We ran DD-PBE0 on HSE06 geometries on calcium at the aluminum position next to yttrium at the aluminum position in aluminium nitride (AlN) (charge +1, spin 1, about Cs symmetry, nucleus: N with 4 Al at 1.86 to 1.90 Å, 2.79 Å from the atom with the most spin, mean of 2 alike) (remark: the sign means little, as η is near 1) and found that its e²Qq/h (¹⁴N) is 0.14 MHz.